Computed values

a-InGaZnO4 (cooling rate 270 K/ps), O atom (bonded to 2 In, 1 Ga and 1 Zn; 2.78 Å from the defect) at interstitial H (charge -1; as H on metal; nearest metals Zn at 1.7 Å, In at 2.0 Å, Zn at 2.1 Å, Ga at 2.7 Å and Ga at 3.4 Å) by r²SCAN (remark: such values missed their lab check; a learned potential made the glass; usually not the lowest form at this charge) → ¹⁷O quadrupole coupling constant (C_Q) -2.20 MHz, electric field gradient asymmetry parameter 0.44
Co(acac) adsorbed on Si-terminated CoSi2(111), acac: acetylacetonate by optB88-vdW//rev-vdW-DF2 (remark: the same calculation in rev-vdW-DF2 missed its lab check) → ΔE_form (ref. Co(s), CH4(g), H2O(g), H2(g)) 4.05 eV
C dangling bond on a top-layer C_Si antisite back-bonded to three C atoms near the polar-face SiO2/4H-SiC interface (model 4), 0.9 Å into the 4H-SiC from interface 1, the Si face, (0001), of 4H-SiC against SiO2, total charge 0, reaction: C• + H2S → C-SH + H by HISS + transition-state theory with a kT/h prefactor (remark: one path at one site in one model; the released atom ends up bonded, not free; not checked against measurements) → log10 of the forward rate constant (s⁻¹) from the ZPE-corrected barrier at 125 °C 2.1, log10 of the forward rate constant (s⁻¹) from the ZPE-corrected barrier at 400 °C 6.7, common logarithm of the zero-point-corrected back-reaction rate in s⁻¹ at 125 °C -16.8, common logarithm of the zero-point-corrected back-reaction rate in s⁻¹ at 400 °C -4.5
amorphous SiO2 film surface with an areal OH density of 4.1/nm², reaction O-[C4H12NSi]* + TiCl4 → O-TiCl3* + [C4H12NSi]Cl at a full inhibitor layer of bis(dimethylamino)dimethylsilane (bound by SiMe2(NMe2)2 + H* → SiC4H12N* + C2H7N; 2.1 per nm²), slab cell with a surface area of 1.45 nm² by HSE06-D3(BJ)//r2SCAN+rVV10 (remark: not checked against measurements; one patch of a glass that a learned potential made; the slab has a lower form) → saddle-point energy relative to the isolated reactants 1.03 eV, transition-state energy relative to the adsorbed state 1.68 eV, energy of the adsorbed products relative to the separated reactants 0.14 eV, reaction energy from the separated reactants to the separated products 0.02 eV